| Crystal | Space group | Case | Method | Remark | Result |
|---|---|---|---|---|---|
| NbRh | Pmma | Hf on the Nb site (Hf$_\text{Nb}$) (site 2 of 2), 1 in 12 | r2SCAN meta-GGA | - | substitution energy E$_{sub}$ -0.45 eV |
| Hf$_2$Sb | I4/mmm | Bi on the Sb site (Bi$_\text{Sb}$), 1 in 16 | MACE-MPA-0 (machine-learned potential) | - | substitution energy E$_{sub}$ 0.79 eV |
| SrSnF$_6$ | Fm$\bar{3}$m | - | SevenNet-l3i5 (machine-learned potential) | - | ΔE$_f$ -3.11 eV atom⁻¹ |
| Sc$_6$Si$_2$C | Fm$\bar{3}$m | (111)-oriented surface, 10.0 Å film | DFT (PBEsol) | - | surface energy γ 1.34 J m⁻² |
| YIn2SnSe4 | P2/m | Bi substituting for Sn, 1 in 4 | r2SCAN+SOC | doubtful: it includes the strain energy of another functional's geometry | substitution energy E$_{sub}$ 0.07 eV |
| Hf$_2$Zr$_2$C$_3$ | P$\bar{1}$ | (001)-oriented surface, 16.8 Å film | MS-B86bl | - | DOS near E$_F$ (about ±0.2 eV) 0.511 states/eV per atom |
| Rb3RhCl5F | Cm | - | MN15 | - | computed band gap E$_g$ 5.73 eV |
| Sn$_3$Ge$_4$C | P3m1 | (11$\bar{2}$0)-oriented surface, 8.1 Å film | r2SCAN+rVV10 | - | vacuum work function 4.68 eV |
| PdGeS | Pca2$_1$ | P on the Ge site (P$_\text{Ge}$), 1 in 8 | r2SCAN+SOC | doubtful: it includes the strain energy of another functional's geometry | substitution energy E$_{sub}$ 0.27 eV |
| La$_3$Ag$_2$Al$_4$ | - | (001) slab, about 8 Å thick (on the ordered crystal's own axes), with Zn for the outermost Al | HSE12s | - | vacuum work function 3.03 eV |
| LT-TiPtGe | - | - | DFT (PBEsol) | - | computed largest spacing between adjacent energy levels near the Fermi level 0.889 eV; computed energy gap between occupied and unoccupied states 0.889 eV |
| CoPt3 | Pm-3m | Hf substituting for Co, 1 in 8 | DFT (PBEsol) | - | DOS near E$_F$ (about ±0.4 eV) 1.293 states/eV per atom; DOS spin polarization near E$_F$ -42.84 %; total magnetization of the cell 19.39 μ_B; largest local magnetic moment (spin contribution) 2.002 μ_B |